Calculated properties

Task: estimate the r2SCAN+rVV10 result for a surface O atom (bonded to 2 Zn, and to Si of the adsorbate; 0.1 Å above the adsorbate-free surface's top heavy atom) beside reacted SiH2I2 (split into H2ISi (on O) and I (on Zn)) on clean a-InGaZnO4 slab (adsorbed at a surface density of 0.86 × 10¹⁴ per cm²) (remark: one small patch, and a learned potential made the glass; other products may be lower).
Answer: bond length O-Zn 1.96 Å and bond length O-Si (to the adsorbate) 1.63 Å

Q: What does optB88-vdW//rev-vdW-DF2 give for the elementary step NH2(ads) + O(ads) → NH(ads) + OH(ads) on C54-TiSi2(111) with Si termination (remark: the same calculation in rev-vdW-DF2 missed its lab check; the surface itself rearranges)?
A: The activation barrier from the separately adsorbed reactants is 0.89 eV.

Task: estimate the r2SCAN+rVV10 result for a ferroelectric o-phase (Pca21) Hf0.5Zr0.5O2 (001) layer between two grounded Ag (111) contacts (8 cation planes thick, ordered alloy, fcc Ag strained to fit the film, abrupt single-domain model, polarization counted from cubic fluorite, at the interface that the polarization points toward) (remark: not checked against measurements).
Answer: areal density of contacts from the film's Hf to the electrode's Ag 11.4 per nm², shortest length of contacts from the film's Hf to the electrode's Ag 2.96 Å and mean length of contacts from the film's Hf to the electrode's Ag 3.26 Å

Q: What does r2SCAN+rVV10 give for the reaction O-H* + MoO2Cl2 → O-MoO2Cl* + HCl at a full inhibitor layer of trimethoxy(propyl)silane (bound by Si(nPr)(OMe)3 + H* → SiC5H13O2* + CH4O; 2.5 per nm²), less one molecule per cell, on amorphous HfO2 with 6.7 OH per nm² (1.19 nm² cell) (remark: not checked against measurements; one patch of a glass that a learned potential made)?
A: The reaction energy (from the separated reactants to the adsorbed products) is -1.07 eV.

Task: estimate the r2SCAN-D4//ωB97X-D3(BJ) result for gaseous RuClBr3⁺ (doublet, cation of: tribromochlororuthenium).
Answer: electronic energy of the quartet relative to the doublet 0.16 eV

Task: estimate the HSE06 ΔSCF on r2SCAN geometries result for In-Ga-Zn oxide (amorphous, 2:1:1 metal atomic ratio) (undefected) (remark: such values missed their lab check; a learned potential made the glass).
Answer: change in the mean binding-energy difference O 1s less In 3d (relative to crystalline In2O3, highest of 7 quenched samples) 0.07 eV, scatter (1σ) of the change in the mean binding-energy difference O 1s less In 3d (over 7 quenched samples) 0.04 eV, change in the mean binding-energy difference O 1s less Zn 2p (relative to crystalline ZnO, mean over 7 quenched samples) -0.40 eV, change in the mean binding-energy difference O 1s less Zn 2p (relative to crystalline ZnO, lowest of 7 quenched samples) -0.49 eV, change in the mean binding-energy difference O 1s less Zn 2p (relative to crystalline ZnO, highest of 7 quenched samples) -0.21 eV and scatter (1σ) of the change in the mean binding-energy difference O 1s less Zn 2p (over 7 quenched samples) 0.09 eV

Q: What does DD-RSH-CAM give for Zn at an interstitial site (Zn_i) in α-trisilicon tetranitride (remark: a lower state may be missing; the guest may have taken a host atom's site; a further charge may be stable; the carriers may be the host's own; a charge may not be stable; this method missed its lab check)?
A: The lowest stable charge is -4 e.

Q: What does HSE06 hybrid DFT give for orthorhombic Pca2_1 HfO2 with Gd and Ge on 12.5% and 6.25% of the cation sites and compensating V_O on 3.12% of the O sites (fully relaxed, single Hf26Gd4Ge2O62 SQS) (remark: not checked against measurements; 4f levels left out)?
A: The calculated band gap (counting any defect levels) is 5.37 eV.

Task: estimate the ωB97M-V/SMD//B3LYP-D4 result for the aqueous cleavage of the Ge-O bond of Ge(OH)3-OSiH3 (a cluster model of SiGe's oxide) by HCl (3 further explicit waters, etchant at 1 mol/L, its parts already together, associative path) (remark: this method missed its lab check).
Answer: gas-phase electronic part of the Gibbs energy barrier at 25 °C -121.4 kJ/mol, continuum solvation part of the Gibbs energy barrier at 25 °C 88.9 kJ/mol, zero-point part of the Gibbs energy barrier at 25 °C 8.2 kJ/mol, thermal enthalpy part of the Gibbs energy barrier at 25 °C 1.4 kJ/mol and entropic (-TΔS) part of the Gibbs energy barrier at 25 °C 53.0 kJ/mol

Task: estimate the scalar-relativistic PBE0 result for the Ca–Ta pair (neutral atoms, isolated) (lowest-energy state found, classical scattering from the repulsive branch, as a function of c.m. collision energy) (remark: not checked against measurements).
Answer: momentum-transfer cross section (at 100 eV) 4.24 Å², momentum-transfer cross section (at 300 eV) 2.63 Å², momentum-transfer cross section (at 1000 eV) 1.44 Å² and momentum-transfer cross section (at 3000 eV) 0.754 Å²

Task: estimate the rev-vdW-DF2 with HSE06 band edges result for Ag substituting for Mo (AgMo) in 2H-moly disulfide (space group P6_3/mmc, #194) (atoms exchanged with reservoirs of the pure elements) (remark: not checked against measurements).
Answer: formation energy with Fermi level in mid gap 6.54 eV and most stable charge with Fermi level in mid gap -1 e

Q: What does RPBE//rev-vdW-DF2 give for the reaction Mo(CO)2* → Mo(CO)* + CO* on Si-terminated tetragonal MoSi2(112) (remark: this method puts whole depositions too far uphill)?
A: The reaction energy (each species adsorbed separately) is 1.25 eV.

Task: estimate the HSE06 hybrid DFT result for Zr substituting for Ga (ZrGa) in β-gallium sesquioxide (octahedral Ga site, +1 charge state).
Answer: on-site force constant of Zr (softest direction) 19.3 eV/Å², on-site force constant of Zr (intermediate direction) 25.1 eV/Å² and on-site force constant of Zr (stiffest direction) 29.3 eV/Å²

Task: estimate the harmonic transition-state theory on RPBE//rev-vdW-DF2 result for the reaction CH2CH2CCCHCHC* + O* → CHCH2CCCHCHC* + OH* on Ir(211).
Answer: log10 of the forward rate constant in s⁻¹ (200 °C, per site at unit coverages) -1.6, log10 of the forward rate constant in s⁻¹ (300 °C, per site at unit coverages) 1.0, log10 of the forward rate constant in s⁻¹ (400 °C, per site at unit coverages) 2.8 and log10 of the backward rate constant in s⁻¹ (300 °C, per site at unit coverages) 0.0

Q: What does DLPNO-CCSD(T)/CBS//B3LYP-D4 plus ωB97M-V/SMD solvation give for NH3-mediated Si–O bond scission in the SiO2 model cluster SiF3-OSiH3 in water (associative pathway, 3 additional explicit waters, etchant concentration 1 mol/L) (remark: this method missed its lab check)?
A: The Gibbs energy barrier at 25 °C (largest rise from the reactants or any minimum reached first, even off the path) is 74.8 kJ/mol and the log10 of the Eyring rate per bond in s⁻¹ (25 °C, 1 mol/L of etchant) is -0.3.

Q: What does DFT-LDA give for Ca and Ge co-doped wurtzite AlN (16.7% and 16.7% of cation sites, respectively) (fully relaxed, single Al32Ca8Ge8N48 SQS)?
A: The longitudinal sound speed along c at open circuit is 9.02 km/s.

Q: What does ωB97M(2)//PBE0-D3(BJ) give for the gas-phase reaction SiH3(CH2SiMe3) → SiH2 + SiMe4 (remark: the same calculation in ωB97M-V missed its lab check)?
A: The activation enthalpy at 298 K (one step) is 295.8 kJ/mol.

Task: estimate the HSE06 on r2SCAN geometries result for an O atom (bonded to 1 In and 2 Ga; to 1 In and 3 Ga without the defect; 2.10 Å from the defect) at an O vacancy (charge +2; the missing O was bonded to 3 In and 1 Ga; nearest metals In at 2.2 Å, Ga at 2.3 Å, In at 2.5 Å, In at 2.6 Å and Ga at 3.8 Å) in amorphous InGaO_x (In/Ga = 1/1) (remark: such values missed their lab check; a learned potential made the glass).
Answer: quadrupole coupling C_Q of ¹⁷O 5.23 MHz

Task: estimate the harmonic transition-state theory on RPBE//rev-vdW-DF2 result for ring scission of cyclo[CCCHCHCH]* giving the open chain CCHCHCHC* on Al-terminated Al3Ta(110).
Answer: log10 of the forward rate constant in s⁻¹ (200 °C) 4.6, log10 of the forward rate constant in s⁻¹ (300 °C) 6.1, log10 of the forward rate constant in s⁻¹ (400 °C) 7.2 and log10 of the backward rate constant in s⁻¹ (300 °C) 8.7

Q: What does r2SCAN+rVV10 give for one Y atom on free-standing monolayer 1T-SnS2 with one S vacancy in the upper face (where it lands from below) (remark: this method missed its lab check)?
A: The height above the sheet's mid-plane is -1.89 Å.

Task: estimate the scalar-relativistic PBE0 result for an isolated pair of neutral As and Ru atoms (lowest electronic state found, relative to the separate atoms) (remark: not checked against measurements).
Answer: interaction energy (1.3 Å apart) 38.09 eV, interaction energy (1.4 Å apart) 22.47 eV, interaction energy (1.5 Å apart) 12.57 eV, interaction energy (1.6 Å apart) 6.326 eV, interaction energy (1.8 Å apart) 0.099 eV and interaction energy (2 Å apart) -1.951 eV

Q: What does r2SCAN meta-GGA give for a Si dangling bond (backed by three Si) near the interface of SiO2 on Si0.75Ge0.25(001) strained to Si (0.8 Å into the Si0.75Ge0.25 from interface 2, total charge -1, reaction: Si-H + H in a bond of the channel → bare Si + H2) (remark: one path at one site in one model; the bonds that change differ from those named; the same calculation in HSE06 missed its lab check)?
A: The energy of the transition state relative to the neutral dangling bond alone, H2 in the gas and an electron at the conduction edge of Si0.75Ge0.25 is 0.96 eV.

Task: estimate the ωB97M-V/SMD//B3LYP-D4 result for the aqueous cleavage of the Si-O bond of Si(OH)F2-OSiH3 (a cluster model of SiO2) by HF2⁻ (3 further explicit waters, etchant at 1 mol/L, associative path) (remark: this method missed its lab check).
Answer: electronic energy of the third intermediate relative to the separated reactants (adduct) -83.8 kJ/mol, electronic energy of the fourth transition state relative to the separated reactants (Si-O breaks) -72.0 kJ/mol and electronic energy of the product complex relative to the separated reactants -88.8 kJ/mol

Task: estimate the PBE0-D3(BJ) on r2SCAN+rVV10 geometries result for the reaction Si-O + HCl → Si-Cl + H-O of one molecule with one Si-O bond in organosilicate glass (SiCOH) with two methyl groups to three Si (modelled as Si27C18O45H54) (at one 1.62 Å bond picked as typical, with the attacked Si bonded to 3 O and 1 C, and the leaving O to 2 Si at an angle of 150° to the bond) (remark: barely checked against measurements; the glass is a bond-switching model; probably about 0.2 eV too low, to judge by coupled cluster on molecules).
Answer: transition-state energy (relative to the free gas and the empty glass) 1.33 eV and activation barrier (from the molecule's lowest state beside the bond) 1.71 eV